According to ωB97X-D3(BJ), gaseous AgS⁺ (triplet, cation of: silver monosulfide) has an Ag–S interatomic distance of 2.399 Å.